First-principles data

GGA-PBEsol predicts that hexagonal AlAuTi in P63/mmc, #194 ((10-10)-plane biaxial strain: -0.75%) has an average DOS within approximately ±0.2 eV of the Fermi level of 0.889 states/eV per atom, a strain energy of 1.333 meV per atom and an avg. in-plane stress (+ = tension) of -1.889 GPa.